Simulation summary

Calculations on Se on P's site next to a vacancy of In in zinc-blende InP (F-43m) (in its lowest form at each charge) with r2SCAN meta-GGA yield an isotropic elastic dipole in charge state -2 with the Fermi level at the VBM (positive for lattice expansion) of -6.7 eV.